Calculated properties

According to DFT (PBE), hexagonal ordered K0.5Li0.5Te (P63/mmc) (1.5 GPa) (remark: without LO-TO splitting) has a top zone-centre optical mode of 200 1/cm.
At the PBE+U level, CaNi2Nb2O7 (I4/mmm) shows a V/N of 12.6 Å³ per atom.
At the DFT (PBE) level, cubic CdInGe (F-43m) shows a DOS near EF (about ±0.2 eV) of 0.602 states/eV per atom and an average Fermi velocity of 8.170 10⁵ m/s.
According to PBE+D3, CdHg2Zn3Te6 (Cm) has a formation energy of -0.29 eV per atom.